Simulation summary

[PBE+D3(BJ)] InSb (P4/nmm), sheet, 4 layers (remark: doubtful: the k-mesh, or the interpolation on it, may be too coarse): DOS near EF (about ±0.2 eV) = 0.212 states/eV per atom
[PBE+D3(BJ)] monoclinic TiVTe4 (P2/m), two-dimensional structure, 2L: DOS near EF (about ±0.2 eV) = 0.575 states/eV per atom, spin polarization near the Fermi level = 34.32 %, maximum atom-resolved spin moment = 1.217 μ_B
[DFT-LDA] D0a MoNi3, (100) surface plane, 6.2 Å slab: DOS near EF (about ±0.2 eV) = 0.966 states/eV per atom
[RPBE] Hf2CSi (Pmn21), (100) surface, 9.6 Å film: DOS near EF (about ±0.2 eV) = 0.381 states/eV per atom
[PBE+D2] 1T-cobalt ditelluride, two-dimensional structure, 3L: DOS near EF (about ±0.2 eV) = 0.589 states/eV per atom
[DFT (PBEsol)] Ni2Si (Fm-3m), (110) surface, 13.2 Å film: DOS near EF (about ±0.2 eV) = 0.584 states/eV per atom
[DFT (r2SCAN)] epsilon-Ti2N (P42/mnm), (001) surface, 6.1 Å film: DOS near EF (about ±0.2 eV) = 0.962 states/eV per atom
[DFT-LDA] monoclinic PtNiGeSi (P21/m): DOS near EF (about ±0.2 eV) = 0.372 states/eV per atom
[DFT (PBEsol)] Li2PtSb (F-43m): DOS near EF (about ±0.2 eV) = 0.316 states/eV per atom, avg. Fermi velocity vF = 8.046 10⁵ m/s
[rev-vdW-DF2] TiSnSe4 (C2/m): DOS near EF (about ±0.2 eV) = 0.379 states/eV per atom, Hill shear modulus = 15.94 GPa, aggregate Young's modulus Y (VRH) = 41.52 GPa
[DFT-LDA] hexagonal tantalum diselenide (P63/mmc), two-dimensional structure, 3L: DOS near EF (about ±0.2 eV) = 0.819 states/eV per atom
[AM05] moncheite (platinum ditelluride), (10-10) surface plane, 10.5 Å slab: DOS near EF (about ±0.2 eV) = 0.390 states/eV per atom